Li4Sr3Si2N6 (C2/m) by r2SCAN+rVV10 -> calculated density 3.95 g/cm^3, E$_{compound}$ − E$_{competing}$ phases -22 meV per atom, cohesive energy of the solid 4.50 eV atom⁻¹